{"compound": "EtCpH adsorbed on Ni/Si-terminated NiSi(010) (axes b < a < c)", "system": "EtCpH: 1-ethylcyclopentadiene", "method": "detailed balance with unit sticking on optB88-vdW//rev-vdW-DF2", "remark": "the same calculation in rev-vdW-DF2 missed its lab check on binding energies", "log10 of the desorption rate constant in s⁻¹ at 200 °C": -5.4, "log10 of the desorption rate constant in s⁻¹ at 300 °C": -1.1, "log10 of the desorption rate constant in s⁻¹ at 400 °C": 1.8}
{"compound": "CH₂CHCHCCCH₂ adsorbed on IrAl(110) exposing both Al and Ir atoms", "method": "detailed balance with unit sticking on RPBE//rev-vdW-DF2", "remark": "the same calculation in rev-vdW-DF2 missed its lab check on binding energies", "log10 of the desorption rate constant in s⁻¹ at 200 °C": 1.7, "log10 of the desorption rate constant in s⁻¹ at 300 °C": 5.0, "log10 of the desorption rate constant in s⁻¹ at 400 °C": 7.3}
{"compound": "cyclo-CH₂CH₂CH₂CHCH_ads at the Ru(101̄5) surface", "method": "detailed balance with unit sticking on RPBE//rev-vdW-DF2", "remark": "the same calculation in rev-vdW-DF2 missed its lab check on binding energies", "log10 of the desorption rate constant in s⁻¹ at 200 °C": 9.0, "log10 of the desorption rate constant in s⁻¹ at 300 °C": 10.5, "log10 of the desorption rate constant in s⁻¹ at 400 °C": 11.5}
{"compound": "HCN adsorbed on CoSi₂(110) exposing both Co and Si atoms", "method": "detailed balance with unit sticking on RPBE//rev-vdW-DF2", "remark": "the same calculation in rev-vdW-DF2 missed its lab check on binding energies", "log10 of the desorption rate constant in s⁻¹ at 200 °C": 9.4, "log10 of the desorption rate constant in s⁻¹ at 300 °C": 10.7, "log10 of the desorption rate constant in s⁻¹ at 400 °C": 11.7}
{"compound": "WOF2 adsorbed on Si-terminated tetragonal WSi2(112)", "method": "detailed balance with unit sticking on RPBE//rev-vdW-DF2", "remark": "the same calculation in rev-vdW-DF2 missed its lab check on binding energies; some starts fell apart, so it may be short-lived", "log10 of the desorption rate constant in s⁻¹ at 200 °C": -6.5, "log10 of the desorption rate constant in s⁻¹ at 300 °C": -2.2, "log10 of the desorption rate constant in s⁻¹ at 400 °C": 0.7}
{"compound": "CH₃CCH bound to the silicon-terminated (101̄1) face of hexagonal-phase MoSi₂", "method": "detailed balance with unit sticking on optB88-vdW//rev-vdW-DF2", "remark": "the same calculation in rev-vdW-DF2 missed its lab check on binding energies", "log10 of the desorption rate constant in s⁻¹ at 200 °C": -8.4, "log10 of the desorption rate constant in s⁻¹ at 300 °C": -3.8, "log10 of the desorption rate constant in s⁻¹ at 400 °C": -0.6}
{"compound": "MoCl₃(ads) on Mo(110)", "method": "detailed balance with unit sticking on rev-vdW-DF2", "remark": "this method missed its lab check on binding energies; some starts fell apart, so it may be short-lived", "log10 of the desorption rate constant in s⁻¹ at 200 °C": -33.3, "log10 of the desorption rate constant in s⁻¹ at 300 °C": -24.3, "log10 of the desorption rate constant in s⁻¹ at 400 °C": -18.1}
{"compound": "SiH₂I₂/C54-TiSi₂(131) (Si/Ti-terminated, axis convention a < b < c)", "method": "detailed balance with unit sticking on RPBE//rev-vdW-DF2", "remark": "the same calculation in rev-vdW-DF2 missed its lab check on binding energies; an adsorbate has partly split; some starts fell apart, so it may be short-lived", "log10 of the desorption rate constant in s⁻¹ at 200 °C": 7.2, "log10 of the desorption rate constant in s⁻¹ at 300 °C": 8.8, "log10 of the desorption rate constant in s⁻¹ at 400 °C": 10.0}
{"compound": "AlI3 adsorbed on Al-terminated Al3Ti(110)", "method": "detailed balance with unit sticking on optB88-vdW//rev-vdW-DF2", "remark": "the same calculation in rev-vdW-DF2 missed its lab check on binding energies; some starts fell apart, so it may be short-lived", "log10 of the desorption rate constant in s⁻¹ at 200 °C": -7.5, "log10 of the desorption rate constant in s⁻¹ at 300 °C": -3.3, "log10 of the desorption rate constant in s⁻¹ at 400 °C": -0.4}
{"compound": "CH₃CHO(ads) on Ir(111)", "method": "detailed balance with unit sticking on rev-vdW-DF2", "remark": "this method missed its lab check on binding energies", "log10 of the desorption rate constant in s⁻¹ at 200 °C": 9.1, "log10 of the desorption rate constant in s⁻¹ at 300 °C": 10.6, "log10 of the desorption rate constant in s⁻¹ at 400 °C": 11.7}
{"compound": "Al(CH₃)₂F adsorbed on the Al-terminated Al₃Ta(110) surface", "method": "detailed balance with unit sticking on rev-vdW-DF2", "remark": "this method missed its lab check on binding energies", "log10 of the desorption rate constant in s⁻¹ at 200 °C": 2.5, "log10 of the desorption rate constant in s⁻¹ at 300 °C": 5.2, "log10 of the desorption rate constant in s⁻¹ at 400 °C": 7.1}
{"compound": "HF adsorbed on NiAl(110) exposing both Al and Ni atoms", "method": "detailed balance with unit sticking on rev-vdW-DF2", "remark": "this method missed its lab check on binding energies", "log10 of the desorption rate constant in s⁻¹ at 200 °C": 11.7, "log10 of the desorption rate constant in s⁻¹ at 300 °C": 12.0, "log10 of the desorption rate constant in s⁻¹ at 400 °C": 12.2}